crystal & symmetry & method & result \\
\hline
VIr₂Pd & Ama2 & r²SCAN & electrons per atom (filled shells, V 3d) 3.8; band centre from the Fermi level (filled shells, V 3d) -2.49 eV; electrons per atom (filled shells, Ir 5d) 7.9; band centre from the Fermi level (filled shells, Ir 5d) -3.68 eV; electrons per atom (filled shells, Pd 4d) 9.1; band centre from the Fermi level (filled shells, Pd 4d) -4.06 eV \\
Al₁₀Ge₂O₁₉ & Cmc2₁ & r²SCAN & calculated band gap 3.02 eV \\
Ta₂Ni₂Rh & P4/mbm & r²SCAN & permittivity at 633 nm (ε1) 11; permittivity at 633 nm (ε2) 19 \\
CaRhAl₅ & P4/mmm & r²SCAN & formation energy -0.50 eV per atom \\